Computed values

Calculations on Ni5GaAl4 intermetallic (P4/mmm) with DFT (r2SCAN) yield a ρ × λ (worst axis) of 8.58 ×10⁻¹⁶ Ω m².

Calculations on calcium palladium platinum germanide (Ca2PdPtGe4) (Amm2) with DFT (r2SCAN) yield a ρ × λ (worst axis) of 19.4 ×10⁻¹⁶ Ω m².

Calculations on Ca2Mg12Ga7 (P-3) with DFT (r2SCAN) yield a ρ × λ (worst axis) of 35.9 ×10⁻¹⁶ Ω m².

Calculations on Mg2PtSn2 intermetallic (C2/m) with DFT (r2SCAN) yield a ρ × λ (worst axis) of 27.1 ×10⁻¹⁶ Ω m².